{"compound": "Cs2La2SSe3", "space_group": "No. 156", "method": "r²SCAN+D3(BJ)", "remark": "without LO-TO splitting", "ω_max(Γ) [cm^-1]": 236}
{"compound": "Rb2ZnCl4", "space_group": "I4/mmm", "method": "PBEsol", "remark": "without LO-TO splitting", "ω_max(Γ) [cm^-1]": 219}